According to r2SCAN molecular dynamics, a recoiling Si atom in Si (Fd-3m) (bonded to 4 Si, 144-atom cell at 0 K, kicked along [1 0.31 -0.38], 56° from pointing at a bonded neighbour, on a line that passes 0.2 Å from the Si atom 4.5 Å ahead) has a maximum kinetic energy of any atom other than the PKA at a recoil energy of 17.2 eV of 4.1 eV. According to r2SCAN meta-GGA, Rh on Ru's site at the coherent twin boundary on (10-11) in Ru (P63/mmc) has a net Bader charge on Rh at the tighter of the fault-plane sites of -0.24 e, a dNN(Rh), tighter site in the fault plane of 2.547 Å, a rhodium Bader net charge away from the fault (bulk-like site) of -0.23 e, a dNN(Rh) far from the fault of 2.655 Å and a defect relaxation volume away from the fault, in the bulk-like region of 0.2 Å^3. At the r2SCAN+rVV10 level, a lone Rh adatom on Mo(110) with 0.5 ML of O preadsorbed at threefold hollows in a (2×1) pattern (remark: the adatom is metastable, as it's lower once it enters or rearranges the surface) shows a nearest-neighbor Mo distance at the lowest-energy site of 2.36 Å, a had at the global-minimum site (zero at the clean surface's outermost atom) of 0.67 Å, a Bader charge in the most favourable adsorption site of -0.34 e and an absolute Hirshfeld spin moment of the adatom at its most stable site of 0.00 μB. According to ωB97M-V//ωB97X-D3(BJ), the gas-phase dissociative ionization e⁻ + W(iPr)F5 → WF5⁺ + iPr + 2 e⁻ (remark: not checked against measurements) has a reaction threshold energy from thermochemistry at 0 K of 10.95 eV. At the r2SCAN-D4//ωB97X-D3(BJ) level, the gas-phase dissociative electron attachment e⁻ + Ti(MeCp)Br3 → Ti(MeCp)Br2 + Br⁻ (remark: not checked against measurements) shows a reaction threshold energy from thermochemistry at 0 K of -0.08 eV. According to transition-state theory on PBE0-D3(BJ), the gas-phase reaction PH2(OtBu) → PH2(OH) + Me2C=CH2 (remark: not checked against measurements) has a base-10 logarithm of the high-pressure limiting rate constant (in s⁻¹) at 200 °C of -8.9, a base-10 logarithm of the high-pressure limiting rate constant (in s⁻¹) at 300 °C of -4.8 and a base-10 logarithm of the high-pressure limiting rate constant (in s⁻¹) at 400 °C of -1.9. At the ωB97M-V/SMD//B3LYP-D4 level, the aqueous cleavage of the Si-N bond of Si(NH2)3-NHSiH3 (a cluster model of silicon nitride) by OH⁻ (3 further explicit waters, etchant at 1 mol/L, associative path) (remark: this method missed its lab check; the change with temperature is unreliable; ωB97M-V's Si-N barriers are far below those from measured etch rates) shows a Gibbs energy of activation at 80 °C taken as the largest increase from the reactants or any preceding minimum of 79.5 kJ/mol and a decadic logarithm of the Eyring–Polanyi rate per bond in s⁻¹ at 80 °C with etchant at 1 mol dm⁻³ of 1.1. At the B2GP-PLYP-D3(BJ)//ωB97X-D3(BJ) level, the gas-phase dissociative electron attachment e⁻ + MoCpMe2 → MoMe2⁻ + Cp (remark: not checked against measurements; a ground state's spin is unsure) shows a reaction threshold energy from thermochemistry at 0 K of 2.98 eV.